## SnPd3Mn2 (102) surface [C2/m]
DFT (r2SCAN) results
surface energy: 1.29 J/m²

## CuPtPd2 (100) surface [Cmmm]
DFT (r2SCAN) results
surface energy: 1.90 J/m²